1. β polymorph of Si3N4 with 6.0 NH2 and 6.0 NH per nm² on its (0001) facet, one impact of a neutral 50 eV Ar atom, incident along the normal, aimed at a point 0.1 Å from the highest Si atom, on a line that passes 0.52 Å from H 0.9 Å above the top and 0.98 Å from N at the top, slab at 0 K, at the moment of the greatest force on the projectile: r²SCAN molecular dynamics (remark: one trajectory, not a mean) force on the bombarding species 37.1 eV/Å, nearest-neighbour projectile–Si separation d_NN 1.58 Å, height of the topmost host atom minus that of the projectile 0.17 Å, kinetic energy carried by the projectile 10.02 eV